SnAg2Cl6 [#148] (-3% (0001) biaxial strain, out-of-plane dimension fixed) was studied in rev-vdW-DF2, where its total energy per atom referenced to zero strain equals 10.71 meV atom⁻¹ and its mean in-plane stress (negative in compression) equals -2.236 GPa.

Within r2SCAN, NbAu3Te4 [#46] is found to have a cell volume per atom of 28.3 A^3/atom.

C14H24N2NiO15P4 [C2/c] (at 4 GPa) was studied in HSE06, where its calculated E_gap equals 3.90 eV.

Al2Nb4BC [#149] was studied in PBEsol, where its E_f equals -0.54 eV atom⁻¹.